Calculated properties

Calculations on Hf-site Pd in m-hafnium oxide (charge +2, spin 1, about C1 symmetry, nucleus: Hf with 7 O at 2.02 to 2.28 Å, 4.11 Å from the atom with the most spin) with PBEsol on HSE06 geometries yield a net unpaired spin inside the atomic Voronoi polyhedron of -0.008 electrons. Calculations on the reaction Al(iPr-amd)(CH3)2* → Al(iPr-amd)(CH3)* + CH3* on Al-terminated Ni2Al3(10-11) (iPr-amd: N,N'-diisopropylacetamidinate) with optB88-vdW//rev-vdW-DF2 (remark: this method puts whole depositions too far uphill) yield an energy of reaction with all species adsorbed separately of -0.86 eV. With rev-vdW-DF2, we obtain for Ru(C$_2$H$_4$)Cl$_3$ adsorbed on the Al/Ru-terminated RuAl(110) surface a net adsorbate charge (Bader partitioning of the electron density) of -1.48 e, a ΔWF on adsorption, 1.01 nm² per adsorbate of 0.00 eV and a maximum harmonic vibrational wavenumber of the adsorbate of 3060 cm-1. Calculations on the etch step (*Si)2(*SiI)SiI + I(g) → Si-I-Si, with the radical bridging the two atoms whose bond has parted (I• breaking the Si-Si back bond) on I-terminated Si(100)-(2×1), one I per dimer atom (1.18 nm² supercell) with rev-vdW-DF2//r2SCAN+rVV10 (remark: r2SCAN+rVV10 missed its lab check on barriers; a higher saddle may lie on the way; a lower path may exist; includes the strain of a crowded layer; its electronic state is in doubt; semilocal DFT tends to lower or remove radicals' barriers; the saddle may be that of another motion) yield an activation energy E$_a$, referenced to the adsorbed state of 1.34 eV, an E$_{TS}$ − E$_{intermediate}$ for the reverse step of 0.09 eV and an effective activation energy E$_a$,eff (largest uphill climb from any state to a later one) of 1.34 eV. With transition-state theory with Eckart tunneling on r2SCAN-D4//ωB97X-D3(BJ), we obtain for the gas-phase protolysis Ti(CH$_3$CH(CH$_3$)O)4 + CH$_3$OH → Ti(CH$_3$CH(CH$_3$)O)3(CH$_3$O) + CH$_3$CH(CH$_3$)OH (remark: the same calculation in ωB97M-V missed its lab check on rates) a log10 of the bimolecular rate constant in cm³/(molecule·s) at 100 °C (high-pressure limit) of -14.8, a log10 of the bimolecular rate constant in cm³/(molecule·s) at 200 °C (high-pressure limit) of -14.9, a log10 of the bimolecular rate constant in cm³/(molecule·s) at 300 °C (high-pressure limit) of -14.9 and a log10 of the bimolecular rate constant in cm³/(molecule·s) at 400 °C (high-pressure limit) of -14.9. With hybrid DFT (HSE06), we obtain for P on In's site next to Si on In's site in zinc-blende InP (F-43m) (charge +2, spin 1/2, about Cs symmetry, nucleus: P with 1 P at 2.25 Å and 3 In at 2.63 to 2.66 Å, 4.29 Å from the atom with the most spin) a net unpaired spin inside the atomic Voronoi polyhedron of 0.072 electrons, an atomic s spin population ρ$_s$ (PAW sphere) of 0.004 electrons, an atomic p spin population ρ$_p$ (PAW sphere) of 0.030 electrons and an integrated d spin density inside the atomic PAW sphere of 0.003 electrons. With PBEsol on HSE06 geometries, we obtain for the complex formed by O-site N and Si-site Hf in quartz (silica) (P3$_2$21) (charge +1, spin 1, about C1 symmetry, nucleus: Si with 3 O at 1.59 to 1.60 Å and 1 N at 1.81 Å, 1.81 Å from the atom with the most spin) (remark: the isotropic part lacks core polarization) an isotropic HFCC of ²⁹Si of 28.2 MHz and an anisotropic ²⁹Si hyperfine constant b (A∥ = a + 2b) of -0.90 MHz. With hybrid DFT (HSE06), we obtain for interstitial C near the polar-face SiO$_2$/4H-SiC interfaces, model 3 (d = 4.8 Å into a-SiO$_2$, interface 1 (4H-SiC Si face, (0001)), 1O+1Si bonded at charge +2, 1O+2Si bonded at charge -2) (remark: one site in one model; one charge is only metastable; includes a wider rearrangement of the stack; the defect moves or rebonds away from this site; its depth differs with its charge; this method missed its lab check; includes rebonding) a vertical transition level for charge -1 to 0 above the VBM of 4H-SiC of 1.32 eV, an ionic relaxation energy in charge state 0 after a vertical transition from charge state -1 of 2.09 eV and a ΔQ (0/-1) of 16.0 amu^½ Å. Calculations on silicon carbide (F-43m) (uniaxial tension along [100] superimposed on a constant hydrostatic tensile stress of 2 GPa, other stress components relaxed, stress and strain relative to the hydrostatic state) with RPBE yield a true stress at 1% elongation of 3.19 GPa, a true stress at 2.5% elongation of 8.10 GPa, a true stress at 5% elongation of 16.6 GPa, a true stress at 7.5% elongation of 25.2 GPa, a true stress at 10% elongation of 33.8 GPa and a true stress at 12.5% elongation of 42.1 GPa. Calculations on an In atom (neighbours O at 2.09, 2.15, 2.21, 2.24, 2.26 and 2.45 Å; nearest metal In at 3.15 Å; 2.52 Å from the defect) at an O vacancy (charge +2; the missing O was bonded to 3 In; nearest metals In at 2.3 Å, In at 2.5 Å, In at 3.2 Å, In at 3.6 Å and In at 3.7 Å) in amorphous indium-zinc oxide (5:1 In:Zn) with LAK ΔSCF on r2SCAN geometries (remark: not checked against measurements; a learned potential made the glass; includes a lasting rearrangement of the glass; without the cell's charged background, about 0.2 eV higher per unit of positive charge) yield an E$_B$(In 3d) − ⟨E$_B$(In 3d, defect-free film)⟩ of 0.31 eV. With collision theory for hard spheres 5 Å across, we obtain for the gas-phase oxidative addition TaHCp2 + GeH4 → TaH2(GeH3)Cp2 (remark: not checked against measurements; no saddle was found, and the real rate may be far lower; needs a change of spin, so may be far slower; may be far slower at low pressure) a common logarithm of an upper bound on the second-order rate constant in cm³/molecule/s (100 °C, singlet reaction path, infinite-pressure limit) of -9.6, a common logarithm of an upper bound on the second-order rate constant in cm³/molecule/s (200 °C, singlet reaction path, infinite-pressure limit) of -9.5, a common logarithm of an upper bound on the second-order rate constant in cm³/molecule/s (300 °C, singlet reaction path, infinite-pressure limit) of -9.5 and a common logarithm of an upper bound on the second-order rate constant in cm³/molecule/s (400 °C, singlet reaction path, infinite-pressure limit) of -9.4. Calculations on interstitial Zr in monoclinic zirconia (net spin moment: 0 μB for charge +4, 1 μB for charge +3) with hybrid DFT (HSE06) (remark: an unsure charge correction; the host also self-traps holes; such energies were too low in their lab check) yield a vertical emission energy for radiative hole capture at charge state +3 of 2.13 eV and a vertical photoionization energy for hole emission from charge state +4 of 3.80 eV.